[r2SCAN+rVV10] SiMe2(NMe2)2 adsorbed on hydroxylated monoclinic ZrO2(-111), with 4.5 bridging OH per nm², coverage 0.75 per nm², intact (remark: a bond of the surface opens): shortest bond from adsorbate N to surface Zr = 2.57 Å, largest Si-N bond length change, adsorbed minus free molecule = 0.073 Å, largest C-N bond length change, adsorbed minus free molecule = 0.046 Å, largest C-H bond length change, adsorbed minus free molecule = -0.015 Å